Relaxed structures from a DFT study of the aqueous cleavage of the Si-N bond of Si(NH2)F2-NHSiH3 (a cluster model of silicon nitride) by H3PO4; 3 further explicit waters

They can include metastable forms and fragments. Learned potentials proposed many of the starting structures.

An intermediate (2 F, 15 H, 2 N, 7 O, 1 P and 2 Si atoms, singlet), relaxed in B3LYP-D4 in a continuum of water:
29
pbc="F F F"
N -1.799 -0.606 1.285
Si -1.135 -1.153 -0.421
F -2.368 -2.271 -0.496
F -1.972 0.103 -1.122
N -0.607 -1.715 -2.214
Si 0.345 -0.587 -3.277
O 0.402 -0.169 -0.28
P 1.261 -1.336 0.377
O 0.013 -2.311 0.365
O 1.648 -0.922 1.838
O 2.458 -1.814 -0.345
O 1.031 2.472 -0.591
O 0.134 0.851 2.934
O 0.89 3.245 2.014
H -2.718 -0.165 1.19
H -1.927 -1.414 1.903
H -0.114 -2.615 -2.14
H -0.198 0.771 -3.121
H 1.761 -0.684 -2.891
H 0.145 -1.074 -4.66
H -1.199 0.057 1.805
H -1.483 -1.954 -2.695
H 0.966 3.029 1.048
H 0.347 2.866 -1.153
H 0.789 1.519 -0.523
H 0.062 0.847 3.901
H 1.051 -0.245 2.314
H 0.434 1.766 2.669
H 1.782 3.507 2.287
